Cs2K2Na4Te3Se (Pm) by LDA (remark: doubtful: it includes the strain energy of another functional's geometry) => ΔH_mix relative to CsKNa2Te2 (P21/m) and CsKNa2Se2 (P21/m) 10.71 meV atom⁻¹
Cs2K2Na4TeSe3 (Pm) by HSE06 => ΔH_mix relative to CsKNa2Te2 (P21/m) and CsKNa2Se2 (P21/m) 10.47 meV atom⁻¹